DFT results

| formula | symmetry | theory | theoretical density [g/cm3] | ⟨dNN⟩ [Å] | unit-cell parameter a [Å] | c-axis length [Å] | average of the 6 shortest interatomic distances from the Ge site [Å] |
|---|---|---|---|---|---|---|---|
| tetragonal CsGeIBr₂ | P4/mmm, no. 123 | r²SCAN | 4.451 | 3.051 | 5.574 | 5.911 | 2.843 |